First-principles data

C15 TaV2 (Fd-3m), Zr substituting for V, 1 in 16; SG4; density of states within about 0.4 eV of the Fermi level 1.183 states/eV per atom
monoclinic pentatungsten trisilicide (C2/c, no. 15); HISS; density of states within about 0.4 eV of the Fermi level 0.446 states/eV per atom